At the DFT (LDA) level, wurtzite BP (space group P6_3mc) ((11-20) in-plane biaxial strain of +0.8%) shows a harmonic mean of the directional hole effective masses of 0.365 m_0.
At the DFT (LDA) level, rock-salt NaCl shows a harmonic mean of the directional hole effective masses of 1.125 m_0.
At the non-SCC DFTB (tight binding) level, w-BN (space group P6_3mc) (+2.25% shear, axes [11-20] and [0001]) shows a harmonic mean of the directional hole effective masses of 0.799 m_0, an energy difference ΔE with respect to the unstrained lattice of 2.825 meV/atom and a shear stress τ of 6.312 GPa.
At the DFT-PBEsol level, zinc-blende InP (space group F-43m) (at 2 GPa) shows a harmonic mean of the directional hole effective masses of 0.131 m_0, an arithmetic mean of the Voigt and Reuss shear moduli of 32.13 GPa, an E_VRH of 84.46 GPa, a c11 of 103.0 GPa and a c12 of 62.35 GPa. Measurements on InP (F-43m) at ambient pressure find a hole mass of 0.64 m_e (density-of-states), a shear modulus of 33 GPa and a C11 of 102.2 GPa (single crystal, 298 K). Measurements on InP (zincblende, F-43m) at ambient pressure find a Young's modulus of 93.8 GPa (isotropic polycrystal average) and a C12 of 56.1 GPa (300 K).
At the WC level, zinc-blende CdS (space group F-43m) (+2.4% biaxial strain in the (001) plane) shows a harmonic mean of the directional hole effective masses of 0.252 m_0, an energy difference ΔE with respect to the unstrained lattice of 3.968 meV/atom and an average in-plane normal stress (+ tensile, − compressive) of 1.082 GPa. When unstrained CdS (wurtzite, P63mc) is measured, the hole mass is 0.8 m_e.
According to DFT-PBE, antifluorite Li2Se has a harmonic mean of the directional hole effective masses of 0.574 m_0.
According to SCAN, antifluorite K2Te (uniaxial strain ε = -1% along [001]) (remark: doubtful) has a harmonic mean of the directional hole effective masses of 2.588 m_0.
According to DFT-PBEsol, trigonal CaHgZnTe3 (space group P3m1) has a harmonic mean of the directional hole effective masses of 0.279 m_0.
According to PBEsol+D3(BJ), 2H-SnS2 ((0001) in-plane biaxial strain of -1%) has a harmonic mean of the directional hole effective masses of 0.796 m_0.
At the mBJ level, B3 BeTe (uniaxial strain ε = -1% along [111]) shows a harmonic mean of the directional hole effective masses of 0.323 m_0.
At the revPBE level, trigonal GaBNP (space group P3m1) ((0001) in-plane biaxial strain of +3%) shows a harmonic mean of the directional hole effective masses of 0.384 m_0.
According to DFT (LDA), tetragonal ordered In0.25Al0.75P (space group P-4m2) (at the lattice parameters of InGa3P4) has a harmonic mean of the directional hole effective masses of 0.309 m_0.
At the DFT (LDA) level, calcite-type ScBO3 shows a harmonic mean of the directional hole effective masses of 1.580 m_0.
At the r2SCAN+D4 level, rhombohedral ZnSiN2 (space group R3m) ((0001) in-plane biaxial strain of +1.5%) shows a harmonic mean of the directional hole effective masses of 0.655 m_0, an energy difference ΔE with respect to the unstrained lattice of 6.036 meV/atom and an average in-plane normal stress (+ tensile, − compressive) of 6.236 GPa.
At the DFT-PBE level, orthorhombic InBr (space group Cmcm) (at the lattice parameters of InI) shows a harmonic mean of the directional hole effective masses of 0.491 m_0.
At the DFT-r2SCAN level, tetragonal KTcS4 (space group I4_1/a) shows a harmonic mean of the directional hole effective masses of 1.391 m_0.
According to DFT-r2SCAN, Ga2AlN3 (space group I-4m2) has a harmonic mean of the directional hole effective masses of 0.489 m_0.
According to SCAN, rhombohedral NaNCO (space group R3m) (under an applied pressure of 5 GPa) has a harmonic mean of the directional hole effective masses of 1.953 m_0.
At the DFT-r2SCAN level, tetragonal BeZnS2 (space group P-4m2) shows a harmonic mean of the directional hole effective masses of 0.457 m_0.
At the LDA+SOC level, cubic LiMgAs (space group F-43m) (under an applied pressure of 20 GPa) shows a harmonic mean of the directional hole effective masses of 0.318 m_0.
According to WC, zinc-blende ZnS (space group F-43m) ((001) in-plane biaxial strain of +3%) has a harmonic mean of the directional hole effective masses of 0.359 m_0. When unstrained ZnS (zincblende, F-43m) is measured, the hole mass is 0.59 m_e (300 K).
According to DFT-PBE, ScInN2 (space group R-3m) (+5.4% shear strain between [0001] and [1-100]) (remark: doubtful) has a harmonic mean of the directional hole effective masses of 0.415 m_0.
According to rSCAN, rock-salt CsH has a harmonic mean of the directional hole effective masses of 0.719 m_0.
According to DFT-PBEsol, rhombohedral NaInO2 (space group R-3m) (uniaxial strain ε = -1.5% along [0001]) (remark: doubtful) has a harmonic mean of the directional hole effective masses of 1.430 m_0.
At the MS2 level, cubic BaF2 (space group Fm-3m) (-1.5% uniaxial strain along [110]) (remark: doubtful) shows a harmonic mean of the directional hole effective masses of 3.684 m_0.
At the DFT-PBEsol level, rock-salt MgS (space group Fm-3m) shows a harmonic mean of the directional hole effective masses of 0.484 m_0.
According to GFN1-xTB (tight binding), 3C-SiC (space group F-43m) (+2% uniaxial strain along [110]) has a harmonic mean of the directional hole effective masses of 0.731 m_0, an energy difference ΔE with respect to the unstrained lattice of 4.825 meV/atom and an applied uniaxial stress (σ > 0 for tension) of 6.834 GPa. In experiments on unstrained SiC (3C, F-43m), the hole mass is 0.45 m_e.
According to DFT (LDA), nitratine (NaNO3) (remark: doubtful) has a harmonic mean of the directional hole effective masses of 5.975 m_0.
At the SCAN level, rhombohedral AlBNAs (space group R3m) shows a harmonic mean of the directional hole effective masses of 0.303 m_0.
According to WC, hexagonal diamond Si (under an applied pressure of 4 GPa) (remark: doubtful: the gap is so narrow that the bands may be inverted) has a harmonic mean of the directional hole effective masses of 0.272 m_0. As measured, Si (Fd-3m) at ambient pressure has a hole mass of 0.56 m_e (averaged value).
According to WC, Na2O (space group Fm-3m) (at 5 GPa) (remark: doubtful) has a harmonic mean of the directional hole effective masses of 4.777 m_0.
According to DFT-PBE, rutile SnO2 (space group P42/mnm) has a harmonic mean of the directional hole effective masses of 1.488 m_0.